a C dangling bond (backed by three Si, a C adatom over a second-layer C) near the interface of nitrided SiO2 on the polar faces of 4H-SiC, 0.5 Å into the amorphous SiO2 from interface 1, the Si face, (0001), of 4H-SiC against nitrided SiO2, total charge -1, reaction: C-H + H in a bond of the channel → bare C + H2
functional: HISS
remark: one path at one site in one model; the bonds that change differ from those named; a lower spin state wasn't relaxed; the same calculation in HSE06 missed its lab check
energy of the initial state relative to the neutral dangling bond alone, H2 in the gas and an electron at the conduction edge of 4H-SiC: -4.05 eV
energy of the transition state relative to the neutral dangling bond alone, H2 in the gas and an electron at the conduction edge of 4H-SiC: 0.66 eV
energy of the final state relative to the neutral dangling bond alone, H2 in the gas and an electron at the conduction edge of 4H-SiC: -0.17 eV